First-principles data

When an added N atom (bonded to 1 Al at 1.87 Å and 3 Mo at 2.01 to 2.11 Å; 1.3 Å outside the electrode's outer plane) at interstitial N (1.3 Å outside the electrode's outer plane) in a stack of amorphous Al2O3 layer between (110)-oriented molybdenum electrodes with an additional 6.2 oxygen atoms per square nanometre is calculated with DFT-r2SCAN (remark: one small model of the interface; the stack has a lower, rebuilt form; includes a wider rearrangement of the stack), the Bader charge on N in the ground state is -1.57 e.
When an N atom (in C6H18N3Sn; bonded to 2 C and Sn) of reacted Sn(NMe2)4 (split into C6H18N3Sn (on Ru) and C2H6N (on Ru)) on clean Ru(0001) surface (coverage 0.99 per nm²) is calculated with r2SCAN on r2SCAN+rVV10 geometries (remark: other products may be lower), the Bader charge on N in the ground state is -1.26 e.
When an N atom (in C8H24N4Ta; bonded to 2 C and Ta; N-C 1.44 to 1.46 Å, N-Ta 2.04 Å) of reacted Ta(NMe2)5 (split into C8H24N4Ta (on Rh) and C2H6N (on Rh)) on bare Rh(111) (coverage 1.01 per nm²) is calculated with r2SCAN on r2SCAN+rVV10 geometries (remark: other products may be lower), the Bader charge on N in the ground state is -1.22 e, the Bader charge of N with the core hole (hole charge included) is -1.18 e and the ΔN_Bader of the adsorbate (core-hole state minus ground state, overestimates charge transfer) is 0.76.
We ran r2SCAN on r2SCAN+rVV10 geometries on an N atom (bonded to 2 C and Hf, and to Si of the surface; one of 2 alike) of intact adsorbed HfCp(NMe2)3 on dried amorphous SiO2, with strained, exposed Si and 1.4 free OH per nm² (coverage 0.69 per nm²) (remark: one small patch, and a learned potential made the glass; the surface is metastable, as it has a lower form; partly dissociated, with a bond stretched by over 18%) and found that its Bader charge on N in the ground state is -1.45 e, its Bader charge of N with the core hole (hole charge included) is -1.28 e, its ΔN_Bader of the adsorbate (core-hole state minus ground state, overestimates charge transfer) is 0.16 and its highest minus lowest initial-state N 1s core-level shift (CLS) among like atoms is 0.24 eV.